Computed values

[r²SCAN] cuprite (Cu2O), Mg_Cu center, total spin moment of 0 μB in the +1 charge state and 1 μB in the 0 charge state (remark: it has rearranged away from the named sites; depends on the cell's size; such values missed their lab check): reorganisation energy λ for q = +1, starting at the q = 0 equilibrium geometry = 0.06 eV, Huang–Rhys factor on the q = +1 potential energy surface, starting from the q = 0 structure = 2.6, ħΩ (charge +1, +1/0 configuration coordinate) = 12 meV, reorganisation energy λ for q = 0, starting at the q = +1 equilibrium geometry = 0.05 eV, Huang–Rhys factor on the q = 0 potential energy surface, starting from the q = +1 structure = 2.3, ħΩ (charge 0, +1/0 configuration coordinate) = 11 meV
[HISS] cubic Y2O3 (space group Ia-3), interstitial O, net spin 1 μB at charge +1 and 0 μB at charge 0 (remark: from an extrapolated curve; such values missed their lab check): reorganisation energy λ for q = +1, starting at the q = 0 equilibrium geometry = 1.67 eV, Huang–Rhys factor on the q = +1 potential energy surface, starting from the q = 0 structure = 53
[HSE] θ-Al2O3 (space group C2/m), H_i center, total spin moment of 1 μB in the 0 charge state and 0 μB in the -1 charge state (remark: one charge is never the lowest (negative U); such values missed their lab check): reorganisation energy λ for q = 0, starting at the q = -1 equilibrium geometry = 2.12 eV, Huang–Rhys factor on the q = 0 potential energy surface, starting from the q = -1 structure = 27, ħΩ (charge 0, 0/-1 configuration coordinate) = 74 meV, reorganisation energy λ for q = -1, starting at the q = 0 equilibrium geometry = 2.77 eV, Huang–Rhys factor on the q = -1 potential energy surface, starting from the q = 0 structure = 31, ħΩ (charge -1, 0/-1 configuration coordinate) = 89 meV
[r²SCAN] wurtzite GaN, As_N–N_i center, total spin moment of 0 μB in the +1 charge state and 1 μB in the 0 charge state, with a metastable structure in the +1 charge state (remark: the pair isn't bound at some charges; such values missed their lab check): reorganisation energy λ for q = +1, starting at the q = 0 equilibrium geometry = 0.41 eV, Huang–Rhys factor on the q = +1 potential energy surface, starting from the q = 0 structure = 8.1, ħΩ (charge +1, +1/0 configuration coordinate) = 40 meV, reorganisation energy λ for q = 0, starting at the q = +1 equilibrium geometry = 0.43 eV, Huang–Rhys factor on the q = 0 potential energy surface, starting from the q = +1 structure = 8.4, ħΩ (charge 0, +1/0 configuration coordinate) = 43 meV
[HISS] sphalerite (ZnS), Pb_Zn center, total spin moment of 1 μB in the +1 charge state and 0 μB in the 0 charge state (remark: such values missed their lab check): reorganisation energy λ for q = +1, starting at the q = 0 equilibrium geometry = 0.46 eV, Huang–Rhys factor on the q = +1 potential energy surface, starting from the q = 0 structure = 14, ħΩ (charge +1, +1/0 configuration coordinate) = 32 meV, reorganisation energy λ for q = 0, starting at the q = +1 equilibrium geometry = 0.52 eV, Huang–Rhys factor on the q = 0 potential energy surface, starting from the q = +1 structure = 16, ħΩ (charge 0, +1/0 configuration coordinate) = 32 meV
[DD-r²SCAN] HfZrO4 (space group Pc), Al on Zr's site next to interstitial H, net spin 1 μB at charge -1 and 0 μB at charge -2, in a metastable form at charge -2 (remark: one charge is never the lowest (negative U); from an extrapolated curve; such values missed their lab check): reorganisation energy λ for q = -2, starting at the q = -1 equilibrium geometry = 0.89 eV, Huang–Rhys factor on the q = -2 potential energy surface, starting from the q = -1 structure = 24
[DD-r²SCAN] m-HfO2, Ca_Hf–F_i center, total spin moment of 0 μB in the -1 charge state and 1 μB in the -2 charge state (remark: the same atoms are lower as another defect; a lower electronic state was found; it has rearranged away from the named sites; one charge is never the lowest (negative U); such values missed their lab check): reorganisation energy λ for q = -1, starting at the q = -2 equilibrium geometry = 2.91 eV, Huang–Rhys factor on the q = -1 potential energy surface, starting from the q = -2 structure = 52, ħΩ (charge -1, -1/-2 configuration coordinate) = 54 meV, ħΩ (charge -2, -1/-2 configuration coordinate) = 34 meV
[HSE] diamond cubic Si, Bi_Si–Si_i center, total spin moment of 1 μB in the +2 charge state and 0 μB in the +1 charge state, with a metastable structure in the +1 charge state (remark: one charge is never the lowest (negative U); it has rearranged away from the named sites; the pair isn't bound at some charges; such values missed their lab check): reorganisation energy λ for q = +2, starting at the q = +1 equilibrium geometry = 0.27 eV, Huang–Rhys factor on the q = +2 potential energy surface, starting from the q = +1 structure = 15, ħΩ (charge +2, +2/+1 configuration coordinate) = 19 meV, reorganisation energy λ for q = +1, starting at the q = +2 equilibrium geometry = 0.19 eV, Huang–Rhys factor on the q = +1 potential energy surface, starting from the q = +2 structure = 13, ħΩ (charge +1, +2/+1 configuration coordinate) = 15 meV